Calculated properties

Q: What does r2SCAN+U give for Fe4As2O9 (#150)?
A: The shear modulus is 24 GPa and the Young's modulus is 61 GPa.

Task: estimate the r2SCAN+U result for Mn3MoO6 (R-3).
Answer: shear modulus 50 GPa and Young's modulus 134 GPa

Q: What does r2SCAN give for Mg4V2O9 (#165)?
A: The shear modulus is 71 GPa and the Young's modulus is 188 GPa.

Q: What does r2SCAN+rVV10 give for Ba4Sb2Te (#9)?
A: The shear modulus is 19 GPa and the Young's modulus is 48 GPa.

Q: What does r2SCAN give for Ni2Pd5Al8 (#166)?
A: The shear modulus is 54 GPa and the Young's modulus is 146 GPa.

Task: estimate the r2SCAN result for BaSr2(O2)3 (P-1).
Answer: shear modulus 40 GPa and Young's modulus 103 GPa

Q: What does r2SCAN give for ScGa3N4 (#31)?
A: The shear modulus is 80 GPa and the Young's modulus is 209 GPa.

Task: estimate the r2SCAN+rVV10 result for Sc3Ge2Sb (#59).
Answer: shear modulus 50 GPa and Young's modulus 125 GPa

Q: What does r2SCAN give for TlMgB5O10 (P21/c)?
A: The shear modulus is 61 GPa and the Young's modulus is 158 GPa.

Q: What does r2SCAN+U give for Sr8Ti7O20(O2)2 (#41)?
A: The shear modulus is 79 GPa and the Young's modulus is 200 GPa.

Task: estimate the r2SCAN+U result for InMoO4 (#65).
Answer: shear modulus 88 GPa and Young's modulus 232 GPa

Q: What does r2SCAN give for La2Nb3Si4 (#62)?
A: The shear modulus is 75 GPa and the Young's modulus is 187 GPa.

Task: estimate the r2SCAN+rVV10 result for SnSi7 (#186).
Answer: shear modulus 59 GPa and Young's modulus 146 GPa

Q: What does r2SCAN+U give for Ti20V3O48 (#8)?
A: The shear modulus is 99 GPa and the Young's modulus is 254 GPa.

Task: estimate the r2SCAN+rVV10 result for Sr4SiTeSe (#62).
Answer: shear modulus 17 GPa and Young's modulus 42 GPa

Task: estimate the r2SCAN result for CmSiO4 (I41/amd).
Answer: shear modulus 60 GPa and Young's modulus 158 GPa

Task: estimate the r2SCAN+rVV10 result for barium aluminum oxide (#182).
Answer: shear modulus 43 GPa and Young's modulus 113 GPa

Q: What does r2SCAN+U give for NaCa3Mn4HSi8O23 (P1)?
A: The shear modulus is 52 GPa and the Young's modulus is 131 GPa.

Q: What does r2SCAN+U give for Lu3HfV4O12 (#11)?
A: The shear modulus is 80 GPa and the Young's modulus is 210 GPa.

Task: estimate the r2SCAN result for LuY2Ni (Pnma).
Answer: shear modulus 19 GPa and Young's modulus 50 GPa

Q: What does r2SCAN give for TlAlAs2 (#122)?
A: The shear modulus is 32 GPa and the Young's modulus is 82 GPa.

Task: estimate the r2SCAN result for HfZr3C4 (Pm-3m).
Answer: shear modulus 177 GPa and Young's modulus 425 GPa

Task: estimate the r2SCAN+rVV10 result for Sb2O3 (Pccn).
Answer: shear modulus 30 GPa and Young's modulus 69 GPa

Task: estimate the PBEsol result for CdSnSe2 (#62).
Answer: shear modulus 17 GPa and Young's modulus 43 GPa

Task: estimate the r2SCAN+rVV10 result for Li6W2Te3Se4 (#5).
Answer: shear modulus 14 GPa and Young's modulus 38 GPa

Task: estimate the PBEsol result for Hf3Zr2Hg2C2N2 (#166).
Answer: shear modulus 79 GPa and Young's modulus 205 GPa

Q: What does r2SCAN give for KZr4O2N3 (#166)?
A: The shear modulus is 102 GPa and the Young's modulus is 257 GPa.

Task: estimate the r2SCAN result for dicobalt boride (#180).
Answer: shear modulus 102 GPa and Young's modulus 273 GPa

Q: What does r2SCAN give for caesium uranate (#139)?
A: The shear modulus is 24 GPa and the Young's modulus is 62 GPa.

Task: estimate the r2SCAN+rVV10 result for KMg2HTe2 (#123).
Answer: shear modulus 17 GPa and Young's modulus 43 GPa

Task: estimate the r2SCAN+rVV10 result for K3ScBr6 (#15).
Answer: shear modulus 7 GPa and Young's modulus 18 GPa

Q: What does r2SCAN+U give for CsFeTi2O6 (#71)?
A: The shear modulus is 28 GPa and the Young's modulus is 75 GPa.